Simulation summary

crystal, symmetry, system, method, result
C38-type MnAlGe, -, "double counting: fixed, bands: r2scan, kelvin: 600", r2SCAN+DMFT at 600 K with a fixed double counting, "resistivity change with the assumed scattering rate scaled by 0.1 0.00 %; paramagnetic PF (DMFT, 600 K) 0.4 μW/(cm K²); κe(600 K) from paramagnetic DMFT 4.8 W m⁻¹ K⁻¹"
Ta₉MnFe₁₀Sb₁₀, No. 115, "double counting: fixed, bands: r2scan, kelvin: 600", r2SCAN+DMFT at 600 K with a fixed double counting, resistivity change with the assumed scattering rate scaled by 0.1 4 %; κe(600 K) from paramagnetic DMFT 0.9 W m⁻¹ K⁻¹